Relaxed structures from a DFT study of these cases:
- Cu on Ga's site with added H near the interface of amorphous SiO2 on amorphous InGaZnO4
- Cu on Ga's site near the interface of amorphous SiO2 on amorphous InGaZnO4

They can include metastable forms and reference structures, such as a clean host or a free molecule. Learned potentials proposed many of the starting structures, and made any amorphous part.

A periodic cell (CuGa19HIn20O150Si35Zn20, charge +2, net moment 1 μB), relaxed in r2SCAN:
246
Lattice="11 0 0 0 11 0 0 0 26.3236" pbc="T T T"
Si 9.338 10.093 0.121
O 4.765 10.277 0.128
O 7.644 9.943 0.201
O 6.744 1.887 0.4
O 9.759 0.558 0.509
O 1.58 7.467 0.5
Zn 8.864 2.173 0.621
O 4.669 3.729 0.588
Zn 0.46 5.793 0.599
Ga 6.322 0.153 0.749
O 2.201 2.479 0.766
O 2.106 10.386 0.841
In 5.412 5.787 0.895
O 9.543 6.046 0.979
O 6.564 7.52 1.188
O 10.039 9.041 1.179
In 8.584 7.606 1.804
Ga 0.99 8.737 1.844
Zn 3.073 3.85 1.988
In 1.992 0.981 2.233
O 9.135 3.256 2.204
O 1.146 4.726 2.189
O 6.152 10.785 2.529
O 4.392 5.377 2.702
Zn 4.757 9.335 2.665
O 2.88 8.421 2.79
Ga 10.8 3.587 2.855
O 0.138 7.464 3.05
O 6.107 2.805 3.219
O 0.834 10.193 3.195
O 0.54 1.99 3.344
O 3.613 10.918 3.344
O 3.241 2.534 3.503
Zn 7.965 2.459 3.469
O 8.238 8.521 3.635
Zn 3.805 6.975 3.749
Ga 5.649 4.484 3.785
Zn 7.555 10.289 3.84
O 7.106 5.604 3.912
Zn 0.95 5.904 3.874
In 5.143 1.17 4.06
Ga 2.391 9.75 4.099
O 8.654 0.839 4.249
O 5.259 8.218 4.293
O 10.519 4.497 4.517
In 10.742 0.594 4.674
In 10.082 8.175 4.683
Zn 6.972 7.392 4.836
O 2.553 6.107 4.965
Ga 2.686 2.155 5.222
In 8.541 4.894 5.295
O 6.351 10.881 5.336
O 1.807 0.557 5.478
O 4.903 4.53 5.482
O 7.431 3.141 5.661
O 2.786 9.009 5.694
O 10.312 9.876 5.74
O 8.763 6.904 5.793
O 4.361 1.79 6.006
O 0.359 7.067 6.029
Zn 5.205 9.326 5.976
O 10.162 1.835 6.343
Zn 10.97 3.607 6.3
Ga 3.29 4.944 6.279
In 7.994 1.134 6.383
O 1.998 3.519 6.359
Ga 2.075 7.504 6.491
Ga 5.791 3.479 6.767
O 6.376 7.951 6.939
O 9.547 4.752 7.276
In 2.243 10.465 7.269
O 3.365 6.435 7.403
Ga 10.13 6.612 7.359
Zn 10.101 9.829 7.643
O 4.403 10.078 7.623
O 6.307 1.878 7.681
Ga 4.767 0.882 7.811
O 6.635 4.907 7.796
O 8.166 10.522 7.832
O 4.123 3.906 7.939
Zn 5.382 6.592 7.968
Ga 7.651 8.728 8.01
O 1.766 8.573 8.148
O 9.385 8.065 8.241
Zn 10.517 1.605 8.3
O 2.978 1.213 8.408
Ga 2.533 3.014 8.402
O 0.5 10.944 8.363
O 8.67 2.211 8.597
Ga 8.102 4.021 8.555
O 0.598 6.106 8.582
O 0.705 3.167 8.792
In 2.406 6.997 9.402
Ga 7.151 1.421 9.534
Ga 0.016 4.71 9.559
O 4.581 7.509 9.57
O 5.503 0.478 9.672
Zn 4.924 3.998 9.847
O 7.102 8.624 9.832
O 9.158 4.809 9.91
In 4.913 9.508 9.884
Zn 0.933 9.666 9.932
O 6.716 3.225 10.043
O 3.187 3.058 10.286
H 9.207 4.072 10.631
O 3.434 5.581 10.618
O 2.902 10.132 10.701
O 10.354 10.576 10.662
In 2.711 1.145 10.808
Cu 7.691 6.844 10.786
O 6.183 5.697 10.971
In 8.541 9.673 10.999
O 1.406 8.079 11.056
O 7.984 0.825 11.161
O 0.593 5.071 11.279
Ga 4.632 6.674 11.531
Ga 10.145 1.174 11.637
O 9.492 2.981 11.585
Zn 2.401 4.256 11.589
O 9.151 7.647 11.557
O 0.945 1.76 11.833
O 4.693 8.494 12.045
In 7.454 3.115 12.065
O 7.126 5.341 12.052
In 0.081 7.002 12.278
O 5.479 2.832 12.669
Zn 10.814 3.956 12.725
In 2.614 9.077 12.71
O 3.368 1.161 12.829
O 7.48 9.496 12.833
O 9.756 0.155 13.236
O 4.313 5.785 13.224
O 5.749 0.202 13.383
Zn 7.731 0.4 13.366
Si 4.822 1.524 13.468
O 2.163 4.342 13.506
O 1.989 7.086 13.501
Ga 5.686 9.244 13.518
O 10.129 5.618 13.598
Zn 8.477 7.975 13.568
O 10.382 8.528 13.661
O 1.237 10.414 13.698
In 1.582 1.629 13.948
Si 2.822 5.777 13.949
O 8.026 2.249 14.01
O 10.709 2.658 14.137
Si 10.678 10.058 14.05
O 6.501 7.787 14.389
O 3.965 9.343 14.447
In 5.064 4.094 14.547
O 4.567 2.166 14.915
Si 9.311 2.64 14.97
O 6.528 5.199 15.209
Si 9.7 5.563 15.162
O 8.583 6.764 15.358
O 9.039 4.141 15.503
O 3.305 5.658 15.522
Si 6.913 6.7 15.517
O 10.266 10.233 15.608
O 1.877 2 15.89
Si 3.972 9.747 16.047
O 10.971 5.768 16.126
O 9.49 1.666 16.236
O 5.324 10.608 16.222
O 2.673 10.571 16.502
O 7.801 10.762 16.518
Si 9.38 0.105 16.641
O 4.415 3.875 16.939
O 6.471 7.177 16.987
O 4.144 8.453 16.983
Si 2.344 1.069 17.095
Si 3.423 5.164 17.086
Si 6.416 0.231 17.225
O 6.219 1.845 17.298
O 1.947 4.851 17.636
Si 0.454 5.513 17.645
Si 5.135 7.506 17.842
O 3.666 1.575 17.908
Si 4.897 2.601 17.871
O 4.227 6.176 18.042
O 9.88 10.807 18.135
O 1.199 1.004 18.224
O 0.54 6.985 18.303
O 10.445 4.565 18.477
O 6.309 10.655 18.732
Si 10.85 0.74 19.045
O 5.677 8.151 19.225
O 9.982 2.083 19.307
O 5.288 3.189 19.324
O 2.557 8.104 19.626
Si 10.265 3.594 19.769
Si 1.11 7.38 19.753
Si 5.783 9.652 19.881
O 4.263 9.982 20.338
O 0.226 0.033 20.436
O 3.094 4.031 20.424
O 0.11 8.401 20.502
O 0.622 3.524 20.631
Si 4.68 3.893 20.638
O 1.299 6.035 20.616
O 9.082 4.152 20.746
O 5.237 5.404 20.834
Si 3.277 8.833 20.892
Si 1.737 4.565 21.097
O 6.664 9.766 21.224
Si 0.552 9.736 21.325
O 2.118 9.579 21.729
O 4.04 7.682 21.761
O 4.993 3.027 21.963
Si 4.991 6.413 22.077
Si 8.821 3.962 22.331
O 6.463 6.934 22.458
O 7.55 3.011 22.576
O 1.894 4.64 22.698
O 10.768 9.851 22.707
O 6.024 0.829 22.834
Si 6.693 10.356 22.759
O 8.879 8.03 22.886
Si 6.094 2.424 22.978
O 10.176 3.421 23.027
O 8.525 5.393 23.119
O 8.268 10.587 23.103
O 4.344 5.533 23.304
Si 7.83 6.879 23.271
Si 9.395 9.486 23.421
O 6.015 9.371 23.827
Si 2.899 5.03 23.886
O 5.743 2.866 24.508
Si 10.592 3.413 24.6
O 2.338 6.34 24.679
O 2.968 3.691 24.82
O 0.753 2.321 24.863
O 7.554 6.942 24.883
O 9.704 9.466 25
O 2.861 9.075 25.081
O 3.012 0.9 25.174
O 10.928 4.901 25.205
O 9.148 3.148 25.336
Si 2.265 2.351 25.463
In 8.724 5.251 25.611
In 6.145 8.465 25.626
Si 2.761 7.547 25.67
Si 3.169 10.447 25.924
Si 5.958 3.195 26.075
O 4.314 7.23 26.13
O 6.888 4.539 26.293

A periodic cell (CuGa19HIn20O150Si35Zn20, charge +2, net moment 1 μB), relaxed in r2SCAN:
246
Lattice="11 0 0 0 11 0 0 0 26.3236" pbc="T T T"
Si 9.339 10.094 0.124
O 4.744 10.277 0.117
O 7.645 9.96 0.199
O 6.737 1.894 0.412
O 9.778 0.553 0.529
O 1.563 7.469 0.508
Zn 8.86 2.161 0.585
O 4.656 3.744 0.584
Zn 0.452 5.789 0.583
Ga 6.302 0.156 0.726
O 2.163 2.496 0.732
O 2.087 10.397 0.814
In 5.404 5.799 0.903
O 9.54 6.028 0.984
O 6.59 7.508 1.178
O 10.026 9.029 1.177
In 8.599 7.593 1.828
Ga 0.951 8.726 1.861
Zn 3.034 3.861 1.952
In 1.909 0.991 2.184
O 9.104 3.231 2.185
O 1.11 4.735 2.201
O 6.086 10.798 2.501
Zn 4.647 9.37 2.621
O 4.326 5.404 2.685
O 2.768 8.443 2.818
Ga 10.747 3.607 2.86
O 0.07 7.46 3.077
O 0.765 10.234 3.149
O 6.051 2.831 3.19
O 3.534 10.93 3.311
O 0.523 2.028 3.378
Zn 7.901 2.442 3.415
O 3.202 2.553 3.462
O 8.21 8.538 3.649
Zn 3.716 6.988 3.735
Ga 5.571 4.499 3.771
Zn 7.45 10.282 3.829
O 7.038 5.612 3.897
Zn 0.899 5.899 3.89
In 5.057 1.197 3.997
Ga 2.295 9.81 4.122
O 8.591 0.82 4.23
O 5.178 8.237 4.229
O 10.429 4.521 4.508
In 10.675 0.586 4.644
In 10.034 8.145 4.733
Zn 6.888 7.408 4.773
O 2.492 6.143 5.014
Ga 2.576 2.197 5.161
In 8.448 4.91 5.302
O 6.226 10.902 5.288
O 1.776 0.552 5.417
O 4.81 4.564 5.459
O 7.322 3.14 5.629
O 2.709 9.018 5.704
O 10.537 9.822 5.744
O 8.668 6.929 5.817
O 4.276 1.853 5.946
Zn 5.085 9.348 5.908
O 0.294 7.039 6.123
In 7.939 1.193 6.346
O 10.12 1.806 6.33
O 1.881 3.533 6.32
Zn 10.865 3.6 6.303
Ga 3.209 4.939 6.316
Ga 2.026 7.503 6.519
Ga 5.681 3.447 6.703
O 6.259 7.962 6.861
O 9.441 4.731 7.247
In 2.05 10.46 7.234
Ga 10.047 6.56 7.427
O 3.303 6.436 7.486
O 6.162 1.802 7.64
Zn 10.057 9.781 7.605
O 4.303 10.086 7.599
O 8.17 10.489 7.571
Ga 4.55 0.924 7.689
O 6.516 4.882 7.725
Ga 7.608 8.754 7.791
O 3.982 3.871 7.885
Zn 5.364 6.535 7.915
O 9.27 8.048 8.248
O 1.784 8.549 8.223
O 2.793 1.214 8.295
Zn 10.371 1.587 8.339
Ga 2.366 2.997 8.41
O 0.369 10.909 8.408
O 8.512 2.212 8.489
Ga 7.974 4.032 8.579
O 0.437 6.019 8.683
O 0.548 3.159 8.812
Ga 6.883 1.445 9.423
In 2.21 6.873 9.446
O 7.018 9.048 9.643
O 5.105 0.621 9.71
Ga 10.767 4.615 9.68
O 5.061 7.459 9.659
In 4.672 9.541 9.726
Zn 4.837 4.044 9.755
O 6.617 3.282 9.935
O 8.944 4.945 9.874
H 6.594 8.184 9.887
Zn 0.957 9.697 9.993
O 3.141 3.087 10.231
O 3.522 5.633 10.579
O 2.854 10.126 10.717
O 10.414 10.576 10.801
O 7.71 0.76 10.93
In 3.125 1.151 10.891
Cu 8.219 6.335 10.909
In 8.534 9.781 11.034
O 1.423 8.048 11.08
O 0.568 5.076 11.3
O 6.484 5.644 11.32
O 9.72 2.726 11.457
Zn 2.379 4.285 11.538
Ga 4.808 6.674 11.504
O 9.211 7.692 11.537
Ga 10.558 1.104 11.837
In 7.672 2.821 11.811
O 1.278 1.764 11.931
O 4.727 8.502 12.061
O 5.669 2.55 12.433
In 0.165 7.013 12.384
O 7.097 4.93 12.476
Zn 10.682 3.956 12.664
In 2.686 9.034 12.777
O 7.564 9.502 12.863
O 3.564 1.011 12.96
O 4.412 5.737 13.167
O 9.849 0.131 13.34
Si 5.021 1.49 13.518
O 2.299 4.239 13.477
O 2.091 6.967 13.471
O 10.111 5.62 13.599
Zn 8.525 7.969 13.609
Ga 5.737 9.211 13.552
O 5.908 0.141 13.673
Zn 7.859 0.308 13.724
O 10.415 8.489 13.745
O 1.32 10.331 13.707
In 1.881 1.976 13.988
O 8.145 2.247 13.957
In 5.647 4.177 14.049
Si 2.954 5.678 13.968
O 10.81 2.705 14.118
Si 10.793 10.015 14.131
O 6.584 7.713 14.333
O 4.037 9.247 14.511
O 4.81 2.442 14.79
Si 9.409 2.64 14.949
Si 9.723 5.553 15.185
O 8.611 6.74 15.418
O 9.057 4.124 15.493
O 6.392 5.265 15.525
O 3.336 5.659 15.532
Si 6.944 6.739 15.598
O 10.347 10.184 15.684
O 2.013 2.059 15.96
O 0.02 5.751 16.107
Si 3.993 9.718 16.094
O 9.598 1.65 16.199
O 5.34 10.583 16.283
O 7.842 10.808 16.431
O 2.686 10.571 16.466
Si 9.435 0.105 16.65
O 6.539 7.426 16.991
Si 2.402 1.046 17.131
O 4.365 3.777 17.052
Si 3.514 5.129 17.068
O 4.117 8.471 17.095
Si 6.464 0.208 17.241
O 6.249 1.809 17.353
Si 0.519 5.548 17.636
O 2.016 4.93 17.656
Si 4.915 2.552 17.936
Si 5.178 7.529 17.876
O 3.726 1.457 17.989
O 4.377 6.137 17.996
O 1.199 0.971 18.2
O 9.848 10.836 18.172
O 0.549 7.032 18.279
O 10.498 4.601 18.465
O 6.439 10.575 18.728
Si 10.86 0.761 19.053
O 10.017 2.122 19.286
O 5.702 8.115 19.296
O 5.327 3.111 19.403
O 2.586 8.13 19.608
Si 1.135 7.415 19.727
Si 10.294 3.633 19.753
Si 5.843 9.633 19.899
O 4.32 9.995 20.33
O 3.111 4.048 20.414
O 0.232 0.071 20.453
O 0.141 8.437 20.486
O 0.636 3.557 20.636
O 1.32 6.064 20.585
Si 4.691 3.881 20.661
O 9.093 4.18 20.718
O 5.26 5.391 20.855
Si 3.312 8.856 20.872
Si 1.759 4.599 21.078
O 6.707 9.773 21.25
Si 0.582 9.763 21.321
O 2.154 9.618 21.704
O 4.046 7.691 21.752
O 4.953 3.041 22.017
Si 5.004 6.427 22.072
Si 8.816 3.987 22.299
O 7.533 3.051 22.545
O 6.472 6.967 22.451
O 1.911 4.689 22.68
O 10.803 9.853 22.712
O 6.052 0.847 22.841
Si 6.726 10.377 22.774
O 8.893 8.052 22.887
Si 6.095 2.443 22.984
O 10.163 3.433 23.003
O 8.534 5.415 23.094
O 8.301 10.613 23.118
O 4.36 5.568 23.32
Si 7.841 6.899 23.258
Si 9.423 9.502 23.422
O 6.043 9.399 23.848
Si 2.914 5.045 23.879
O 5.765 2.877 24.52
Si 10.58 3.421 24.572
O 2.344 6.331 24.707
O 0.743 2.328 24.823
O 2.971 3.689 24.792
O 7.563 6.945 24.871
O 9.723 9.477 25.005
O 2.844 9.073 25.07
O 3.002 0.906 25.151
O 10.914 4.904 25.191
O 9.137 3.149 25.313
Si 2.253 2.357 25.428
In 8.714 5.255 25.605
In 6.16 8.461 25.627
Si 2.751 7.554 25.683
Si 3.151 10.452 25.902
Si 5.956 3.207 26.087
O 4.305 7.258 26.161
O 6.887 4.547 26.316

A periodic cell (CuGa19HIn20O150Si35Zn20, charge +2, net moment 1 μB), relaxed in r2SCAN:
246
Lattice="11 0 0 0 11 0 0 0 26.3236" pbc="T T T"
O 6.88 4.527 0.023
Si 9.331 10.07 0.12
O 4.731 10.262 0.143
O 7.634 9.931 0.184
O 6.725 1.872 0.405
O 9.758 0.533 0.52
O 1.558 7.449 0.51
Zn 8.853 2.146 0.583
O 4.643 3.721 0.592
Zn 0.434 5.778 0.601
Ga 6.304 0.134 0.731
O 2.156 2.471 0.747
O 2.074 10.371 0.825
In 5.39 5.783 0.899
O 9.519 6.022 0.993
O 6.558 7.509 1.19
O 10.012 9.015 1.189
In 8.57 7.587 1.826
Ga 0.975 8.715 1.861
Zn 3.048 3.835 1.967
In 1.938 0.968 2.204
O 9.126 3.205 2.187
O 1.119 4.706 2.2
O 6.128 10.776 2.513
Zn 4.693 9.343 2.631
O 4.367 5.379 2.699
O 2.815 8.423 2.813
Ga 10.768 3.572 2.868
O 0.11 7.432 3.062
O 6.095 2.812 3.199
O 0.801 10.204 3.164
O 3.573 10.913 3.313
O 0.542 1.996 3.395
Zn 7.941 2.402 3.425
O 3.227 2.526 3.476
Zn 3.77 6.976 3.74
O 8.224 8.49 3.682
Ga 5.619 4.481 3.782
Zn 7.485 10.25 3.849
O 7.075 5.609 3.948
Zn 0.937 5.869 3.883
In 5.098 1.178 4.01
Ga 2.341 9.784 4.123
O 8.629 0.786 4.244
O 5.226 8.224 4.254
O 10.452 4.479 4.522
In 10.71 0.549 4.663
In 10.064 8.098 4.712
Zn 6.921 7.389 4.853
O 2.538 6.1 4.977
Ga 2.626 2.151 5.183
In 8.479 4.877 5.329
O 6.274 10.887 5.309
O 1.81 0.515 5.439
O 4.845 4.518 5.46
O 7.355 3.113 5.653
O 2.801 8.996 5.695
O 10.591 9.761 5.723
O 8.759 6.891 5.892
Zn 5.114 9.333 5.934
O 4.322 1.813 5.963
O 0.361 6.986 6.064
O 1.915 3.493 6.327
Zn 10.901 3.526 6.296
Ga 3.24 4.904 6.292
In 7.946 1.162 6.364
O 10.126 1.746 6.368
Ga 2.075 7.487 6.489
Ga 5.716 3.444 6.737
O 6.325 7.937 6.887
O 9.498 4.663 7.263
In 2.156 10.427 7.262
O 3.337 6.403 7.431
Ga 10.16 6.462 7.368
O 8.257 10.425 7.545
Zn 10.124 9.831 7.558
O 4.388 10.076 7.641
Ga 4.618 0.908 7.729
O 6.218 1.807 7.684
O 6.562 4.904 7.719
O 4.019 3.856 7.889
Zn 5.364 6.558 7.946
Ga 7.54 8.792 7.946
O 1.758 8.521 8.149
O 2.855 1.2 8.312
O 9.352 7.981 8.302
Zn 10.405 1.579 8.38
Ga 2.393 2.982 8.41
O 0.444 10.908 8.4
O 8.542 2.208 8.586
Ga 8.006 4.05 8.601
O 0.507 6.026 8.684
O 0.571 3.162 8.816
H 9.534 7.862 9.311
In 2.385 6.928 9.415
Ga 6.918 1.489 9.528
O 4.666 7.474 9.599
Ga 10.786 4.638 9.684
O 7.018 9.002 9.704
O 5.187 0.64 9.763
Zn 4.817 4.056 9.789
In 4.888 9.529 9.848
O 8.95 5.035 9.876
O 6.629 3.344 9.951
Zn 1.002 9.725 10.007
O 3.139 3.058 10.225
O 3.549 5.533 10.619
O 2.925 10.124 10.73
O 10.395 10.629 10.716
Cu 8.124 6.533 10.775
In 3.14 1.136 10.881
O 9.493 7.726 10.866
O 1.498 8.068 11.046
In 8.535 9.753 10.97
O 7.761 0.832 11.088
O 0.582 5.096 11.302
O 6.481 5.781 11.3
O 9.747 2.849 11.403
Zn 2.365 4.241 11.545
Ga 4.762 6.693 11.491
Ga 10.529 1.185 11.718
In 7.706 3.054 11.809
O 1.268 1.772 11.893
O 4.765 8.507 12.075
In 0.117 7.041 12.237
O 5.685 2.645 12.425
O 7.087 5.097 12.478
Zn 10.711 4.024 12.69
In 2.679 9.035 12.757
O 7.573 9.414 12.799
O 3.573 1.108 12.958
O 9.843 0.24 13.237
O 4.382 5.808 13.195
Zn 7.825 0.439 13.255
Si 5.046 1.553 13.498
O 2.282 4.26 13.483
O 2.029 6.995 13.459
O 10.326 8.582 13.489
O 5.919 0.176 13.56
O 10.068 5.706 13.577
Ga 5.735 9.257 13.563
O 1.293 10.357 13.685
O 8.138 2.327 13.858
In 1.84 1.96 13.954
In 5.608 4.237 14.039
Si 2.905 5.718 13.968
Zn 8.513 8.242 14.034
Si 10.738 10.079 13.998
O 10.805 2.755 14.114
O 4.011 9.312 14.487
O 6.59 7.942 14.614
O 4.896 2.462 14.806
Si 9.375 2.659 14.893
Si 9.704 5.573 15.165
O 9.026 4.145 15.454
O 6.369 5.337 15.491
O 3.28 5.695 15.538
O 8.608 6.773 15.492
O 10.158 10.112 15.524
Si 6.93 6.783 15.719
O 2.042 2.046 15.918
O 9.532 1.615 16.102
O 0.001 5.737 16.094
Si 3.992 9.75 16.082
O 5.304 10.669 16.247
O 2.671 10.56 16.512
Si 9.379 0.078 16.583
O 7.796 10.756 16.55
O 4.377 3.826 17.038
O 4.193 8.486 17.048
Si 2.42 1.068 17.12
Si 3.468 5.144 17.066
O 6.569 7.309 17.186
Si 6.414 0.234 17.267
O 6.267 1.845 17.37
O 1.976 4.878 17.643
Si 0.488 5.516 17.627
Si 4.926 2.596 17.922
Si 5.141 7.524 17.938
O 3.746 1.492 17.961
O 4.269 6.172 18.029
O 9.953 10.812 18.052
O 1.231 1.065 18.204
O 0.535 6.998 18.276
O 10.46 4.574 18.453
O 6.293 10.603 18.753
Si 10.878 0.757 18.997
O 9.986 2.086 19.259
O 5.319 3.151 19.395
O 5.595 8.139 19.367
O 2.539 8.129 19.633
Si 10.262 3.597 19.738
Si 1.098 7.388 19.732
Si 5.746 9.664 19.944
O 0.232 0.027 20.381
O 3.082 4.02 20.417
O 4.232 10.015 20.414
O 0.081 8.395 20.484
O 0.605 3.528 20.622
O 1.292 6.037 20.588
Si 4.666 3.889 20.66
O 9.066 4.139 20.712
O 5.207 5.409 20.856
Si 3.243 8.844 20.919
Si 1.727 4.568 21.077
Si 0.513 9.739 21.299
O 6.648 9.801 21.272
O 2.064 9.572 21.749
O 3.984 7.682 21.794
O 4.947 3.049 22.012
Si 4.958 6.424 22.09
Si 8.796 3.964 22.297
O 6.427 6.962 22.467
O 7.524 3.016 22.552
O 1.882 4.655 22.682
O 10.693 9.893 22.657
Si 6.65 10.374 22.808
O 5.989 0.848 22.88
O 8.846 8.04 22.894
Si 6.072 2.444 22.993
O 10.149 3.428 23.006
O 8.499 5.398 23.077
O 8.216 10.592 23.193
O 4.329 5.543 23.329
Si 7.805 6.876 23.259
Si 9.365 9.494 23.431
Si 2.882 5.022 23.882
O 5.944 9.386 23.858
O 5.75 2.9 24.524
Si 10.562 3.41 24.577
O 2.312 6.316 24.699
O 0.721 2.314 24.84
O 2.944 3.672 24.804
O 7.533 6.918 24.875
O 9.727 9.452 25.002
O 2.837 9.055 25.078
O 2.984 0.886 25.164
O 10.893 4.892 25.202
O 9.115 3.138 25.312
Si 2.233 2.338 25.442
In 8.699 5.242 25.614
In 6.13 8.443 25.626
Si 2.736 7.532 25.677
Si 3.142 10.432 25.914
Si 5.945 3.192 26.096
O 4.29 7.225 26.145

A periodic cell (CuGa19HIn20O150Si35Zn20, charge +2, net moment 1 μB), relaxed in r2SCAN:
246
Lattice="11 0 0 0 11 0 0 0 26.3236" pbc="T T T"
O 6.883 4.539 0.013
Si 9.333 10.089 0.113
O 7.637 9.957 0.186
O 4.725 10.273 0.156
O 6.725 1.89 0.408
O 9.767 0.551 0.51
O 1.564 7.463 0.516
Zn 8.849 2.156 0.586
O 4.645 3.744 0.587
Zn 0.454 5.787 0.574
Ga 6.298 0.151 0.73
O 2.155 2.49 0.739
O 2.063 10.389 0.822
In 5.409 5.797 0.919
O 9.547 6.026 0.995
O 6.607 7.498 1.182
O 10.025 9.032 1.169
In 8.616 7.59 1.853
Ga 0.952 8.741 1.86
Zn 3.039 3.861 1.958
In 1.909 0.992 2.195
O 9.113 3.233 2.177
O 1.114 4.735 2.191
O 6.101 10.812 2.511
Zn 4.656 9.386 2.626
O 4.342 5.407 2.698
O 2.769 8.454 2.817
Ga 10.752 3.611 2.858
O 0.055 7.479 3.078
O 6.073 2.847 3.21
O 0.767 10.243 3.163
O 3.541 10.943 3.314
O 0.529 2.037 3.388
Zn 7.921 2.457 3.424
O 3.212 2.56 3.469
Zn 3.732 7.005 3.734
O 8.213 8.55 3.66
Ga 5.596 4.517 3.787
Zn 7.466 10.298 3.84
O 7.056 5.636 3.912
Zn 0.899 5.914 3.861
In 5.069 1.211 4.005
Ga 2.304 9.818 4.122
O 8.601 0.841 4.245
O 5.187 8.258 4.232
O 10.435 4.534 4.505
In 10.684 0.601 4.663
Zn 6.897 7.429 4.811
In 10.032 8.158 4.75
O 2.487 6.144 4.975
Ga 2.592 2.196 5.168
In 8.47 4.941 5.323
O 6.248 10.927 5.301
O 1.781 0.56 5.432
O 4.829 4.576 5.471
O 7.347 3.179 5.67
O 2.731 9.031 5.701
O 8.681 6.947 5.843
O 10.512 9.842 5.755
Zn 5.102 9.367 5.922
O 4.287 1.855 5.953
O 0.299 7.039 6.124
O 10.118 1.844 6.335
O 1.895 3.538 6.322
Zn 10.883 3.631 6.295
Ga 3.208 4.947 6.281
In 7.936 1.202 6.36
Ga 2.022 7.522 6.496
Ga 5.706 3.497 6.74
O 6.277 7.976 6.856
O 9.482 4.771 7.286
In 2.102 10.479 7.25
O 3.301 6.444 7.418
Ga 10.096 6.606 7.476
Zn 10.057 9.829 7.62
O 4.345 10.111 7.612
O 8.165 10.52 7.632
Ga 4.594 0.939 7.692
O 6.185 1.852 7.666
O 6.533 4.937 7.764
O 3.996 3.896 7.897
Zn 5.352 6.603 7.924
Ga 7.574 8.767 7.889
O 1.751 8.58 8.194
O 2.841 1.231 8.32
Zn 10.403 1.637 8.324
O 9.29 8.088 8.28
Ga 2.389 3.014 8.415
O 0.398 10.962 8.4
O 8.54 2.248 8.535
Ga 8.017 4.079 8.576
O 0.503 6.094 8.748
O 0.576 3.206 8.823
In 2.411 6.941 9.403
Ga 6.932 1.48 9.465
O 4.631 7.487 9.586
O 5.188 0.645 9.743
Ga 10.807 4.676 9.691
O 6.964 8.916 9.655
Zn 4.843 4.05 9.767
In 4.881 9.542 9.781
O 6.643 3.327 9.947
O 8.97 4.978 9.916
Zn 1.015 9.66 9.931
O 3.135 3.062 10.247
O 3.583 5.535 10.599
Cu 8.13 6.481 10.71
O 2.92 10.121 10.725
In 8.499 9.697 10.798
O 10.411 10.451 10.752
In 3.148 1.132 10.859
O 7.799 0.81 11.007
O 1.527 8.04 11.066
O 6.477 5.735 11.3
O 9.776 2.723 11.422
O 0.566 5.065 11.361
Ga 4.782 6.693 11.484
O 9.287 7.627 11.493
Zn 2.461 4.285 11.57
Ga 10.496 1.028 11.7
In 7.731 2.986 11.776
O 1.223 1.694 11.945
O 4.769 8.493 12.069
In 0.201 7.011 12.285
O 5.706 2.624 12.436
O 7.127 5.067 12.474
Zn 0.039 3.691 12.617
O 7.52 9.511 12.649
In 2.72 9.036 12.734
O 3.593 1.05 12.944
Zn 7.844 0.404 13.226
H 9.045 5.481 13.19
O 4.377 5.789 13.185
O 9.863 0.126 13.281
Si 5.053 1.536 13.506
O 2.222 4.307 13.469
O 2.037 7.016 13.506
Zn 8.531 8.104 13.483
Ga 5.776 9.255 13.527
O 5.935 0.174 13.623
O 9.904 5.59 13.65
O 10.422 8.46 13.689
O 1.312 10.335 13.747
O 8.173 2.282 13.848
In 1.784 1.588 14.011
In 5.604 4.221 14.048
Si 2.906 5.713 13.974
Si 10.752 9.996 14.097
O 10.834 2.691 14.2
O 6.763 7.854 14.385
O 4.061 9.268 14.49
O 4.882 2.453 14.804
Si 9.38 2.589 14.922
Si 9.636 5.488 15.352
O 8.986 4.048 15.545
O 6.384 5.37 15.453
O 3.309 5.672 15.537
O 8.634 6.71 15.648
Si 6.976 6.817 15.646
O 10.277 10.124 15.636
O 2.072 2.068 15.909
O 0.047 5.636 16.076
Si 3.991 9.733 16.078
O 9.512 1.571 16.151
O 5.329 10.598 16.289
O 2.682 10.598 16.432
Si 9.396 0.036 16.647
O 7.82 10.694 16.582
O 4.426 3.803 17.033
O 6.482 7.474 17.017
Si 2.431 1.077 17.112
Si 3.519 5.121 17.059
O 4.063 8.488 17.086
Si 6.442 0.194 17.286
O 6.28 1.807 17.361
Si 0.544 5.479 17.63
O 2.032 4.856 17.654
Si 4.95 2.568 17.924
Si 5.115 7.556 17.89
O 3.751 1.482 17.967
O 4.334 6.153 18.002
O 9.935 10.793 18.135
O 1.227 1.038 18.175
O 0.564 6.978 18.238
O 10.503 4.553 18.454
O 6.32 10.613 18.789
Si 10.9 0.747 19.023
O 10.017 2.081 19.281
O 5.622 8.134 19.318
O 5.331 3.123 19.399
O 2.557 8.099 19.619
Si 1.104 7.384 19.704
Si 10.294 3.591 19.753
Si 5.761 9.643 19.946
O 0.303 0.044 20.406
O 3.107 4.059 20.415
O 0.093 8.412 20.436
O 4.242 9.983 20.403
O 0.637 3.522 20.636
O 1.267 6.034 20.57
Si 4.687 3.877 20.662
O 9.089 4.141 20.708
O 5.267 5.38 20.867
Si 3.26 8.807 20.91
Si 1.745 4.585 21.079
Si 0.541 9.726 21.295
O 6.647 9.764 21.284
O 4.007 7.644 21.771
O 2.084 9.52 21.753
O 4.939 3.026 22.012
Si 4.992 6.402 22.091
Si 8.802 3.963 22.292
O 7.52 3.022 22.536
O 6.447 6.968 22.471
O 10.716 9.873 22.65
O 1.9 4.691 22.68
Si 6.665 10.365 22.809
O 6.005 0.84 22.875
O 8.867 8.038 22.884
Si 6.076 2.437 22.991
O 10.15 3.418 23.001
O 8.512 5.397 23.066
O 8.237 10.593 23.161
O 4.356 5.534 23.333
Si 7.827 6.876 23.257
Si 9.38 9.493 23.419
Si 2.903 5.03 23.887
O 5.971 9.389 23.876
O 5.757 2.897 24.521
Si 10.565 3.413 24.572
O 2.344 6.318 24.718
O 0.725 2.318 24.831
O 2.952 3.671 24.792
O 7.562 6.923 24.871
O 9.723 9.468 24.993
O 2.842 9.063 25.084
O 2.987 0.893 25.163
O 10.902 4.899 25.186
O 9.121 3.148 25.312
Si 2.236 2.344 25.437
In 8.709 5.249 25.627
In 6.162 8.444 25.642
Si 2.753 7.543 25.694
Si 3.14 10.442 25.919
Si 5.945 3.207 26.092
O 4.306 7.247 26.173
